Simulation summary

- CuAu-ordered AlGaN$_2$: r2SCAN relative energy vs. the Pmn21 polymorph 11.73 meV per atom
- MgCaF$_4$ (Cmcm): PBEsol (remark: doubtful: it includes the strain energy of another functional's geometry) relative energy vs. the Pmn21 polymorph -11.79 meV per atom
- MnCdTe$_2$ (P4/mmm): MACE-MPA-0 (machine-learned potential) (remark: not the ground state) relative energy vs. the Pmn21 polymorph 132.9 meV per atom
- InAlN2 (P3m1): r2SCAN (remark: doubtful: it includes the strain energy of another functional's geometry) relative energy vs. the Pmn21 polymorph 53.15 meV per atom